## Si7Ge [R3, No. 146], Sb_Ge, 1/4 substitution
PBE results
near-Fermi-level density of states (DOS, window half-width ≈ 0.4 eV): 0.185 states/eV per atom

## Sn2SSe3 [Pc], sheet, 1 layer
LDA results
remark: doubtful
ionization energy: 6.28 eV

## Ti4TaSiGe6 [P2, No. 3]
PBEsol results
near-Fermi-level density of states (DOS, window half-width ≈ 0.4 eV): 0.498 states/eV per atom

## Mn2CoZnF8 [P2/m]
PBE results
ΔH_f: -2.13 eV/atom

## WMoTe4 [C2/m], sheet, 2 layers
PBE results
electron affinity: 3.74 eV

## SnGeS2Se2 [Pm]
HSE06 results
calculated lowest direct band-gap energy E_dir: 1.037 eV

## Bi3SbTe6, 2D sheet
r²SCAN results
ionization energy: 5.48 eV

## In2GaAl2P5 [R3m, No. 160], Ge_In (site 1 of 2), 1/8 substitution
PBEsol results
unit cell dimension a: 3.972 Å
c-axis length: 48.44 Å
⟨d_NN⟩ (dopant site, 4-fold coordination): 2.371 Å
ΔV_atom/V_atom: -1.015 %

## TaFePtNi [P4mm, No. 99], Pd_Pt, 25% Pd substitution
PBEsol results
near-Fermi-level density of states (DOS, window half-width ≈ 0.4 eV): 0.958 states/eV per atom
degree of spin polarisation around E_F: -39.65 %
net spin magnetic moment per cell: 13.71 μ_B
maximum local spin moment: 2.915 μ_B

## lonsdaleite (C) [P63/mmc, No. 194], (10-10) surface plane, 13.1 Å slab, dangling bonds saturated with H
r²SCAN results
electron affinity: 0.50 eV

## SnSi4C5 [R3m, No. 160], Bi_Si (site 3 of 4), 1/16 substitution
PBE results
remark: doubtful: it includes the strain energy of another functional's geometry
energy of substitution: 5.29 eV

## TiW2Se3Te3, 2D sheet
HSEsol results
remark: doubtful: this k-mesh is coarse for a metal
work function Φ: 5.07 eV